Ag(100) + 24.1 O/nm² (adsorbed on the bare surface), 1.33 nm² cell / r²SCAN+rVV10 (remark: a rebuilt layer, which a real surface needn't reach; from a provisional projection; the slab may be too thin) / mean ICOHP of the intact back bonds to Ag before the modification (lifted surface Ag bonded to 2 O of the added atoms): -0.64 eV / mean ICOHP of the intact back bonds to Ag after the modification (lifted surface Ag bonded to 2 O of the added atoms): -0.31 eV